Simulation summary

1. Ge2 Mo3 Si1 Ti3 [P-62m]: HSE density of states within about 0.4 eV of the Fermi energy 0.514 states/eV per atom